Simulation summary

Q: What does r2SCAN+rVV10 give for trigonal BaCdSe2 (P3m1)?
A: The calculated VBM–CBM gap is 1.23 eV.